Calculated properties

Calculations on gaseous ZrF3(NMe2) (name: (dimethylamido)trifluorozirconium) with ωB97M-V without VV10//ωB97X-D3(BJ) yield a μ_tot of 2.94 D. Calculations on gaseous SnMe2(OH) (name: hydroxodimethyltin) with ωB97M-V without VV10//ωB97X-D3(BJ) yield a μ_tot of 1.91 D. With scalar-relativistic r²SCAN, we obtain for a free pair of neutral chromium and manganese atoms (lowest state identified, negative values mean the manganese end is negative) an electric dipole moment μ(r = 1.1 Å) of -0.37 D, an electric dipole moment μ(r = 1.2 Å) of -0.45 D, an electric dipole moment μ(r = 1.3 Å) of -0.44 D, an electric dipole moment μ(r = 1.4 Å) of -0.42 D, an electric dipole moment μ(r = 1.5 Å) of -0.43 D and an electric dipole moment μ(r = 1.6 Å) of -0.49 D. With scalar-relativistic r²SCAN, we obtain for a free pair of neutral argon and strontium atoms (lowest state identified, negative values mean the strontium end is negative) an electric dipole moment μ(r = 1.2 Å) of -0.62 D, an electric dipole moment μ(r = 1.3 Å) of -0.86 D, an electric dipole moment μ(r = 1.4 Å) of -0.21 D, an electric dipole moment μ(r = 1.5 Å) of 0.08 D, an electric dipole moment μ(r = 1.6 Å) of 0.06 D and an electric dipole moment μ(r = 1.8 Å) of -0.59 D. With ωB97X-D3(BJ), we obtain for gaseous CoH(CH2CHCH2)(NH2)(CO)2 (remark: a species has a lower, rearranged form) a μ_tot of 1.80 D. With PBE0-D3(BJ), we obtain for gaseous HfCl3(OMe) a molecular dipole of 3.25 D, an E_HOMO of -9.13 eV, a calculated HOMO/LUMO gap, ΔEH-L of 7.85 eV, a zero-point vibrational energy of 118.8 kJ mol⁻¹, a standard absolute molar entropy, 298 K of 417 J/(mol K) and an ω of the strongest IR band (harmonic) of 1232 cm⁻¹. Calculations on gaseous IrFCl3 (name: trichlorofluoroiridium) with ωB97M-V without VV10//ωB97X-D3(BJ) yield a μ_tot of 1.27 D. With PBE0-D3(BJ), we obtain for gaseous InF3(OH2) a molecular dipole of 4.19 D, an E_HOMO of -10.47 eV, a calculated HOMO/LUMO gap, ΔEH-L of 8.10 eV, a zero-point vibrational energy of 79.6 kJ mol⁻¹, a standard absolute molar entropy, 298 K of 377 J/(mol K) and an ω of the strongest IR band (harmonic) of 512 cm⁻¹. With PBE0-D3(BJ), we obtain for gaseous Ba(MeCp)2 a molecular dipole of 4.01 D, an E_HOMO of -5.59 eV, a calculated HOMO/LUMO gap, ΔEH-L of 4.59 eV, a zero-point vibrational energy of 578.5 kJ mol⁻¹, a standard absolute molar entropy, 298 K of 502 J/(mol K) and an ω of the strongest IR band (harmonic) of 758 cm⁻¹. With ωB97X-D3(BJ), we obtain for gaseous IrH2(NH2)(CO)3 a μ_tot of 1.64 D. With PBE0-D3(BJ), we obtain for gaseous [Mg(NMe2)2]2 a molecular dipole of 0.13 D, an E_HOMO of -5.05 eV, a calculated HOMO/LUMO gap, ΔEH-L of 4.29 eV, a zero-point vibrational energy of 855.3 kJ mol⁻¹, a standard absolute molar entropy, 298 K of 640 J/(mol K) and an ω of the strongest IR band (harmonic) of 2925 cm⁻¹. Calculations on gaseous Zr(C17H33N2Si2)(Me) (C17H33N2Si2 has SMILES CC(C)(C)[N-][Si](C)(C)c1ccc[c-]1[Si](C)(C)[N-]C(C)(C)C) (from the crystal with space group P21/c, 4 formula units per primitive cell) with rev-vdW-DF2 yield a total dipole moment μ_tot of 1.32 D, a mean bond length ⟨d(Zr–N)⟩ of 2.113 Å and a mean bond length ⟨d(Zr–C)⟩ of 2.472 Å. With PBE0-D3(BJ), we obtain for gaseous Al(mmp)3 (mmp: 1-methoxy-2-methyl-2-propoxo) a molecular dipole of 2.15 D, an E_HOMO of -6.68 eV, a calculated HOMO/LUMO gap, ΔEH-L of 6.43 eV, a zero-point vibrational energy of 1261.9 kJ mol⁻¹, a standard absolute molar entropy, 298 K of 733 J/(mol K) and an ω of the strongest IR band (harmonic) of 3044 cm⁻¹. Calculations on a free pair of neutral copper and strontium atoms (lowest state identified, negative values mean the strontium end is negative) with scalar-relativistic r²SCAN yield an electric dipole moment μ(r = 2 Å) of 1.39 D, an electric dipole moment μ(r = 2.2 Å) of 1.57 D and an electric dipole moment μ(r = 2.4 Å) of 1.94 D. With ωB97X-V, we obtain for gaseous Ru(Me-amd)(CH3)(CO)2 (Me-amd: N,N'-dimethylacetamidinate) a μ_tot of 3.94 D. With scalar-relativistic r²SCAN, we obtain for a free pair of neutral magnesium and mercury atoms (lowest state identified, negative values mean the mercury end is negative) an electric dipole moment μ(r = 2 Å) of 0.80 D, an electric dipole moment μ(r = 2.2 Å) of 0.63 D, an electric dipole moment μ(r = 2.4 Å) of 0.45 D, an electric dipole moment μ(r = 2.6 Å) of 0.29 D, an electric dipole moment μ(r = 2.8 Å) of 0.15 D and an electric dipole moment μ(r = 3 Å) of 0.03 D.